Computed values

r2SCAN meta-GGA predicts that BaMg3In2 (P63/mmc) has a Vzz(Ba) of -2.35 ×10²¹ V/m², a Ba-site field-gradient asymmetry parameter of 0.00, a Ba NQCC (absolute value) of 13.4 MHz, a Ba NQR frequency ν_NQR (highest line) of 6.70 MHz, a Vzz(In) of 5.45 ×10²¹ V/m² and an In-site field-gradient asymmetry parameter of 0.00. r2SCAN shifted to the HSE06 gap gives La4Si2O7Se3 (I41/amd) a threshold energy for direct absorption of 1 per micrometer of 3.44 eV, a calculated absorption threshold measured from the band-gap energy of 0.11 eV, a threshold energy for direct absorption of 10 per micrometer of 3.98 eV, a direct absorption coefficient at 589 nm of 0.00 per μm and a η_max of an ideal 0.5 μm thick solar cell (direct transitions only) of 1.4 %. r2SCAN meta-GGA gives PuUTl2O6 (Fm-3m) a U local moment of 0.05 μ_B and a Pu local moment of 3.55 μ_B. r2SCAN+rVV10 gives C10H8O6Pb (C2/c) a Pugh's ratio B/G of 1.93, a speed of longitudinal sound waves of 3.73 km s⁻¹, a transverse wave speed cT of 2.07 km s⁻¹, an average sound velocity of 2.30 km s⁻¹, a ΘD of 323 K and a κ_min of 0.97 W/m·K. r2SCAN+rVV10 predicts that Ba2SnTe3 (P-3m1) has a linear pressure coefficient of Eg of 5.0 meV/GPa, a calculated volumetric deformation potential of the energy gap of -0.18 eV, a calculated change in the smallest direct energy gap per unit volumetric strain of -0.14 eV and a hydrostatic bulk modulus of 36.0 GPa. r2SCAN+U predicts that EuNiO3 (Pnma) has a 5d-projected electron count per Eu site in the occupied bands of 1.1, a DOS-weighted average of E − EF over occupied Eu 5d states of -3.52 eV, a 4f-projected electron count per Eu site in the occupied bands of 6.2, a DOS-weighted average of E − EF over occupied Eu 4f states of -1.22 eV, a 3d-projected electron count per Ni site in the occupied bands of 8.0 and a DOS-weighted average of E − EF over occupied Ni 3d states of -3.81 eV. r2SCAN+U gives URb2I2Cl4 (I4/mmm) a Vzz(Rb) of 1.60 ×10²¹ V/m², a Rb-site field-gradient asymmetry parameter of 0.00, a Rb NQCC (absolute value) of 5.17 MHz, a Rb NQR frequency ν_NQR (highest line) of 2.59 MHz, a Vzz(I) of 8.79 ×10²¹ V/m² and an I-site field-gradient asymmetry parameter of 0.00. r2SCAN meta-GGA predicts that Bi2O5B (Cmc21) has an Im ε_inter at ħω = 3 eV of 0.94 and an Im ε_inter at ħω = 5 eV of 3.5.